{"formula": "tristrontium tungstate (Sr3WO6)", "sg": "#14", "case": "mobile holes (h⁺)", "xc": "r²SCAN + spin-orbit coupling", "remark": "The holes are so heavy that they may hop rather than move in bands, which the calculation assumes", "Seebeck coefficient S at T = 600 K and doping concentration 1e+18 cm⁻³ [μV/K]": 815, "Seebeck coefficient S at T = 600 K and doping concentration 1e+19 cm⁻³ [μV/K]": 617, "Seebeck coefficient S at T = 600 K and doping concentration 1e+20 cm⁻³ [μV/K]": 418, "Seebeck coefficient S at T = 600 K and doping concentration 1e+21 cm⁻³ [μV/K]": 218}
{"formula": "copper beryllium gallium selenide CuBe2GaSe4", "sg": "#121", "xc": "DFT (r2SCAN)", "αV/3 at 300 K [ppm/°C]": 8.7, "average linear thermal expansion coefficient between 300 and 1000 K [ppm/°C]": 9.9, "fully quasi-harmonic thermal expansion coefficient at 300 K [ppm/°C]": 9.0, "mode-averaged Grüneisen parameter ⟨γ⟩ at T = 300 K": 1.03, "thermal pressure coefficient at 300 K [MPa/K]": 1.9, "relative volume increase due to zero-point motion [% of volume]": 0.67}
{"formula": "delafossite YCuO2", "sg": "R-3m", "xc": "DFT (r2SCAN)", "frequency ω of the strongest infrared-active mode [cm⁻¹]": 328, "IR intensity of the most intense mode [km/mol]": 1388, "infrared intensity sum [km/mol]": 2274, "maximum polar-mode LO frequency ωLO [cm⁻¹]": 725}
{"formula": "CaLaCuSe2S", "sg": "#63", "xc": "HSE06 + spin-orbit coupling", "σ/τ (undoped, 900 K) [×10¹⁸ per Ω m s]": 6.1e-05}